DFT results

* Al2In4P5As (Pmm2), lead on the aluminum site (PbAl) (site 1 of 2), 1/4 substitution: PET-OMat-S (machine-learned potential) substitution energy 1.9 eV
* wurtzite ZnSe (P6_3mc), tantalum on the zinc site (TaZn), x_Ta = 4.17%: r2SCAN (remark: doubtful: the cells may differ in a second way, such as a distortion that only some of them made, so their differences needn't come from the stated change) average distance from the dopant site to its 4 nearest neighbors 2.551 Å
* Hf2TiGa2 (P4/mbm): r2SCAN unit-cell parameter a 6.983 Å, lattice constant c 3.769 Å, ρ 9.834 g/cm³, mean nearest-neighbour distance 2.630 Å, separation of the closest pair of atoms 2.482 Å
* Au2IrMg3 (P4/mmm): r2SCAN+SOC mean density of states in a window of roughly ±0.2 eV centred on EF 0.279 states/eV per atom
* In4Cu (C2/m), neutral carbon interstitial defect (C_{i}), calculated in a cell of 30 atoms: HSE06 mean density of states in a window of roughly ±0.4 eV centred on EF 0.325 states/eV per atom
* monoclinic NbAlO4, hafnium on the aluminum site (HfAl), x_Hf = 25%: HSE06 calculated largest gap near EF 3.785 eV, calculated HOMO-LUMO gap 0.872 eV, total spin moment per cell 1 μ_B, highest spin magnetic moment among all atomic sites 0.692 μ_B
* ZrCu3LiSe4 (P-43m): LDA calculated band-gap energy 1.3 eV
* TiV3 (Cmcm): PBEsol mean density of states in a window of roughly ±0.2 eV centred on EF 1.693 states/eV per atom